Sc3RuC4 (Immm) by r²SCAN, from the Fermi surface -> mean plasma frequency 2.85 eV
As<sub>7</sub>Dy<sub>2</sub>Rh<sub>12</sub> (P-3) by r²SCAN, from the Fermi surface -> mean plasma frequency 2.21 eV
LaNi<sub>4</sub>Rh (Cmmm) by r²SCAN, from the Fermi surface -> mean plasma frequency 3.71 eV
InPd<sub>2</sub>Y<sub>2</sub> (P4/mbm) by r²SCAN, from the Fermi surface -> mean plasma frequency 3.58 eV
AlMnTh (Imma) by r²SCAN+rVV10, from the Fermi surface -> mean plasma frequency 3.68 eV
Hg<sub>3</sub>InLi<sub>6</sub> (P2<sub>1</sub>/m) by r²SCAN, from the Fermi surface -> mean plasma frequency 4.83 eV
NiPdTe (P4/nmm) by r²SCAN+rVV10, from the Fermi surface -> mean plasma frequency 5.17 eV
Cd<sub>3</sub>InRb<sub>2</sub> (Pmma) by r²SCAN, from the Fermi surface -> mean plasma frequency 3.21 eV
MgPdBi (F-43m) by r²SCAN+rVV10, from the Fermi surface -> mean plasma frequency 6.15 eV
GaMg<sub>2</sub>Pd<sub>2</sub> (Immm) by r²SCAN, from the Fermi surface -> mean plasma frequency 6.71 eV
InSb<sub>2</sub>Te<sub>4</sub> (R-3m) by r²SCAN, from the Fermi surface -> mean plasma frequency 3.58 eV
Ag<sub>2</sub>AlPd<sub>2</sub> (I4/mmm) by r²SCAN, from the Fermi surface -> mean plasma frequency 6.70 eV